First-principles data

Within HSE06+D3(BJ), C48H20Cl4 (P-1) is found to have a calculated electronic band gap of 2.65 eV.

Within HSE06, BaSrCo4O8 (P-31m) (remark: not the ground state; doubtful: the run may have ended in a false, metastable or unconverged electronic or spin state) is found to have a calculated electronic band gap of 0.00 eV.

TiNbC (P3m1) (50% unlike-species pairs, P3m1 ordering) was studied in r²SCAN+rVV10, where its calculated electronic band gap equals 0.00 eV.

Within LDA, TiNbMo14 (Cmmm) is found to have a calculated electronic band gap of 0.00 eV.

HgCd3Zn4Te8 (R3m) was studied in HSE06, where its calculated electronic band gap equals 1.37 eV.

Within GLLB-SC, Zn4S2SeTe (P3m1) is found to have a calculated electronic band gap of 0.84 eV.

Within r2SCAN, Hf4TeSe3 (C2) ((010)-plane biaxial strain: +0.8%) is found to have a calculated electronic band gap of 0.00 eV.

MgZnPbTiO6 (R3) was studied in HSE06, where its calculated electronic band gap equals 3.30 eV.

F (I4/m) was studied in LDA, where its calculated electronic band gap equals 3.02 eV.

Within PBEsol+DMFT, Fe2Co2Al3Si (P4/mmm) (ε_[001] = +1%, uniaxial) is found to have a calculated electronic band gap of 0.00 eV.

Cs2Rb2KCuAs2 (R-3m) was studied in r2SCAN, where its calculated electronic band gap equals 0.97 eV.

Within MS-B86bl, Fe3Al (Fm-3m) (+1.5% uniaxial strain along [110]) is found to have a calculated electronic band gap of 0.00 eV. Experimentally, unstrained Fe3Al (Fm-3m) has a band gap of 0 eV (metallic, no gap).